[RPBE//rev-vdW-DF2] Si3H8* → SiH3SiH2* + SiH3* on PF3-precovered (2.6 nm⁻²) Ni/Si-terminated NiSi(111), 1.16 nm² cell (remark: an adsorbed state may be short-lived; the layer rearranges into a higher form than its reference, and a lower one may exist; a lower path, on which other bonds change too, may exist; the reactant is unbound in this method, so this means little): activation energy from the adsorbed reactant = 1.60 eV